Simulation summary

amorphous In-Ga-Zn oxide (In:Ga:Zn = 10:1:1), O atom (bonded to 2 In and 1 Ga; 3.57 Å from the defect) at an O vacancy with one H 2.5 Å away (charge -1; as H on metal; the missing O was bonded to 3 In and 1 Ga; the metals nearest to the vacant site are Ga at 1.6 Å, In at 2.1 Å, In at 2.2 Å, In at 2.4 Å and In at 3.6 Å) by LAK on r2SCAN geometries (remark: such values missed their lab check; a learned potential made the glass; the structure isn't a minimum in HSE06; metals trap two of the electrons, and in HSE06 such forms are almost never as stable as charge +1) => quadrupole coupling C_Q of ¹⁷O -4.71 MHz
Ga₂O₃ (amorphous), O atom (bonded to 3 Ga at 1.86 to 1.95 Å) (the lower in coupling of 2 such), pristine, quenched model 6 by r2SCAN with semicore states (remark: such values missed their lab check; a learned potential made the glass) => quadrupole coupling C_Q of ¹⁷O 6.08 MHz
amorphous In-Ga-O with In:Ga = 1:2, O atom (bonded to 1 In and 2 Ga at 1.81 to 2.20 Å) (the lower in coupling of 2 such), pristine, quenched model 6 by LAK on r2SCAN geometries (remark: such values missed their lab check; a learned potential made the glass) => quadrupole coupling C_Q of ¹⁷O 4.78 MHz
amorphous In-Ga-O with In:Ga = 1:5, O atom (bonded to 3 Ga; 1.75 Å from the defect) at interstitial H (charge -1; as a hydroxyl; nearest metals Ga at 2.2 Å, Ga at 2.3 Å, Ga at 2.3 Å, Ga at 2.6 Å and Ga at 2.7 Å) by HSE06 on r2SCAN geometries (remark: such values missed their lab check; a learned potential made the glass; metals trap two of the electrons, and in HSE06 such forms are almost never as stable as charge +1; includes a lasting rearrangement of the glass) => quadrupole coupling C_Q of ¹⁷O 4.58 MHz
amorphous multicomponent oxide with In, Ga and Zn cations in a mole ratio of 1:3:2, O atom (bonded to 1 Ga and 2 Zn; 3.07 Å from the defect) at an O vacancy (charge 0; the missing O was bonded to 2 Ga and 1 Zn; nearest metals Ga at 1.5 Å, Ga at 1.5 Å, Zn at 2.0 Å, Ga at 2.9 Å and Zn at 3.5 Å) by HSE06 on r2SCAN geometries (remark: such values missed their lab check; a learned potential made the glass) => quadrupole coupling C_Q of ¹⁷O 4.67 MHz
amorphous In-Ga-O with In:Ga = 2:1, O atom (bonded to 4 In at 2.11 to 2.18 Å) (the lower in coupling of 2 such), pristine, quenched model 5 by r2SCAN with semicore states (remark: such values missed their lab check; a learned potential made the glass) => quadrupole coupling C_Q of ¹⁷O 1.97 MHz
amorphous multicomponent oxide with In, Ga and Zn cations in a mole ratio of 2:3:1, O atom (bonded to 2 In and 2 Ga at 1.91 to 2.26 Å), pristine, quenched model 4 by r2SCAN with semicore states (remark: such values missed their lab check; a learned potential made the glass) => quadrupole coupling C_Q of ¹⁷O 2.65 MHz
amorphous multicomponent oxide with In, Ga and Zn cations in a mole ratio of 2:1:1, O atom (bonded to 2 In and 2 Ga; to 1 In and 2 Ga without the defect; 2.59 Å from the defect) at an O vacancy with one H 2.3 Å away (charge -1; as H on metal; the missing O was bonded to 1 In and 2 Ga; the metals nearest to the vacant site are Ga at 1.7 Å, In at 1.7 Å, Ga at 2.2 Å, Zn at 3.2 Å and In at 3.2 Å) by LAK on r2SCAN geometries (remark: such values missed their lab check; a learned potential made the glass; it may ionize in a larger cell; metals trap two of the electrons, and in HSE06 such forms are almost never as stable as charge +1; the sign means little, as η is near 1) => quadrupole coupling C_Q of ¹⁷O 2.66 MHz
amorphous In-Zn-O with In:Zn = 2:1, O atom (bonded to 1 In and 2 Zn at 1.91 to 2.10 Å), pristine, quenched model 5 by LAK on r2SCAN geometries (remark: such values missed their lab check; a learned potential made the glass) => quadrupole coupling C_Q of ¹⁷O 3.64 MHz
amorphous Ga-Zn-O with Ga:Zn = 1:5, O atom (bonded to 1 Ga and 2 Zn; 3.47 Å from the defect) at interstitial H (charge -1; as a hydroxyl; nearest metals Zn at 2.4 Å, Ga at 2.4 Å, Zn at 2.5 Å, Zn at 2.7 Å and Zn at 2.7 Å) by r²SCAN (remark: such values missed their lab check; a learned potential made the glass; metals trap two of the electrons, and in HSE06 such forms are almost never as stable as charge +1; includes a lasting rearrangement of the glass) => quadrupole coupling C_Q of ¹⁷O 3.30 MHz, field-gradient asymmetry η 0.49
amorphous multicomponent oxide with In, Ga and Zn cations in a mole ratio of 1:4:1, O atom (bonded to 3 Ga; 3.11 Å from the defect) at an O vacancy (charge 0; the missing O was bonded to 3 Ga; nearest metals Ga at 1.5 Å, Ga at 1.6 Å, Ga at 2.6 Å, Ga at 3.5 Å and Zn at 3.5 Å) by LAK on r2SCAN geometries (remark: such values missed their lab check; a learned potential made the glass; the sign means little, as η is near 1) => quadrupole coupling C_Q of ¹⁷O 3.64 MHz
amorphous Ga-Zn oxide (Ga:Zn = 2:1), O atom (bonded to 2 Ga and 1 Zn; 3.40 Å from the defect) at interstitial H (charge -1; as a hydroxyl; nearest metals Ga at 2.5 Å, Zn at 2.5 Å, Zn at 2.5 Å, Zn at 2.6 Å and Ga at 2.7 Å) by LAK on r2SCAN geometries (remark: such values missed their lab check; a learned potential made the glass; metals trap two of the electrons; includes a lasting rearrangement of the glass) => quadrupole coupling C_Q of ¹⁷O 4.97 MHz
amorphous In-Zn-O with In:Zn = 1:3, O atom (bonded to 4 Zn; 3.16 Å from the defect) at an O vacancy holding one H (charge -1; as H on metal; the missing O was bonded to 2 In and 1 Zn; nearest metals Zn at 1.9 Å, In at 2.1 Å, In at 2.2 Å, Zn at 2.6 Å and Zn at 2.9 Å) by LAK on r2SCAN geometries (remark: such values missed their lab check; a learned potential made the glass; it may ionize in a larger cell; metals trap two of the electrons, and in HSE06 such forms are almost never as stable as charge +1; the sign means little, as η is near 1) => quadrupole coupling C_Q of ¹⁷O 1.94 MHz
amorphous In-Zn-O with In:Zn = 5:1, O atom (bonded to 2 In and 1 Zn; 3.68 Å from the defect) at an O vacancy (charge 0; the missing O was bonded to 4 In; nearest metals In at 1.9 Å, In at 2.3 Å, In at 2.5 Å, In at 2.7 Å and Zn at 3.1 Å) by LAK on r2SCAN geometries (remark: such values missed their lab check; a learned potential made the glass; it may ionize in a larger cell) => quadrupole coupling C_Q of ¹⁷O 4.70 MHz
amorphous Ga-Zn oxide (Ga:Zn = 5:1), O atom (bonded to 3 Ga; 2.83 Å from the defect) at an O vacancy holding one H (charge +1; as H on metal; the missing O was bonded to 3 Ga; nearest metals Ga at 1.9 Å, Ga at 2.0 Å, Ga at 2.1 Å, Ga at 3.0 Å and Ga at 3.5 Å) by HSE06 on r2SCAN geometries (remark: such values missed their lab check; a learned potential made the glass) => quadrupole coupling C_Q of ¹⁷O 5.01 MHz
amorphous InGaZnO4 of low density (4.75 g/cm³), O atom (neighbours Ga at 1.86 Å (which has 4 O), Ga at 1.87 Å (4 O), In at 2.17 Å (5 O); 2.55 Å from the defect) at an O vacancy (charge +2; the missing O was bonded to 3 In and 1 Ga; nearest metals In at 2.0 Å, In at 2.2 Å, Ga at 2.4 Å, In at 2.8 Å and Zn at 3.6 Å) by LAK on r2SCAN geometries (remark: such values missed their lab check; a learned potential made the glass; includes a lasting rearrangement of the glass) => quadrupole coupling C_Q of ¹⁷O 2.43 MHz, field-gradient asymmetry η 0.25